First-principles data

Within r2SCAN on r2SCAN+rVV10 geometries, a surface Ir atom (bonded to 9 Ir, and to N of the adsorbate; 0.1 Å above the adsorbate-free surface's top heavy atom; one of 3 alike) beside intact adsorbed W(NtBu)2(NMe2)2 on adsorbate-free Ir(111) (coverage = 0.63/nm2) is found to have a net Bader charge of the iridium atom in the ground state of 0.14 e and an Ir Bader charge (core-hole state, incl. hole charge) of -0.02 e.